Computed values

Q: What does PBEsol+D3 give for CdMgPbSe4Zn in I-4 (+2% [110] uniaxial strain)?
A: The computed electronic band gap is 1.13 eV.

Q: What does HSE06 give for MgNiPt2 in Cmmm (+2.25% shear deformation between [010] and [100])?
A: The computed electronic band gap is 0.00 eV.

Task: estimate the r2SCAN result for alpha-gallium oxide in R-3c ((10-10)-plane biaxial strain: +1%).
Answer: computed electronic band gap 3.31 eV
Experimentally, unstrained Ga2O3 (α, corundum, R-3c) has a band gap of 5.1 eV.

Task: estimate the HSE06 result for CaInLiSc in F-43m (at the lattice parameters of CaMgScIn).
Answer: computed electronic band gap 0.00 eV

Q: What does PBE0 give for GaInN3Sc in P3m1 (+0.75% [0001] uniaxial strain)?
A: The computed electronic band gap is 3.48 eV.

Q: What does RS-DDH give for B3 aluminum antimonide (+2% strain along the [110] axis, no transverse cell relaxation)?
A: The computed electronic band gap is 1.53 eV.
As measured, unstrained AlSb (F-43m) has a band gap of 1.6 eV (300 K).

Q: What does M06-SX give for ZrSi2-type hafnium disilicide?
A: The computed electronic band gap is 0.00 eV.
In the lab, it shows a band gap of 0 eV (metallic, no gap).

Q: What does GW (G₀W₀@HSE06) give for Al2MgO6Ti in R3?
A: The computed electronic band gap is 6.49 eV.

Q: What does MN12-SX give for TiIrCoAl in F-43m?
A: The computed electronic band gap is 0.00 eV.

Task: estimate the HSE06 result for S3SeZn4 in P-4m2 (at 4 gigapascals).
Answer: computed electronic band gap 3.15 eV

Task: estimate the HSE06 result for GeNa2PbSe2Te2 in Fmm2.
Answer: computed electronic band gap 1.50 eV

Q: What does PBEsol0 give for CsIO6Ti in P312 (biaxially strained by -3% in the (0001) plane, cell otherwise fixed)?
A: The computed electronic band gap is 4.71 eV.